DFT results

We ran r2SCAN on HSE06 geometries on the Si$_{C}$-v$_{C}$ associate in 4H-SiC (space group P6$_3$mc) (4H polytype, charge +1, spin 1/2, on the quasi-cubic site of C and the quasi-cubic site of C, about C1 symmetry, nucleus: C with 4 Si at 1.84 to 1.91 Å, 1.84 Å from the atom with the most spin) (remark: in a test radical the isotropic part was over 25% off the all-electron value) and found that its carbon-13 contact hyperfine coupling is 19.3 MHz and its dipolar part of the ¹³C hyperfine interaction, (A∥ − A$_{iso}$)/2 is 3.59 MHz. We ran PBEsol on HSE06 geometries on the point defect N$_{i}$ in C (space group Fd-3m) (charge 0, spin 1/2, about C2v symmetry, nucleus: C with 4 C at 1.56 to 1.60 Å, 2.54 Å from the atom with the most spin, mean of 2 alike) and found that its carbon-13 contact hyperfine coupling is 10.3 MHz, its dipolar part of the ¹³C hyperfine interaction, (A∥ − A$_{iso}$)/2 is 0.99 MHz and its ∫(ρ↑ − ρ↓) dV over the atom's Voronoi cell is 0.010 electrons.